Simulation summary

According to SevenNet-0 (machine-learned potential), tetragonal LaNiSi (I41md) has a volume of 20.4 Å³ per atom.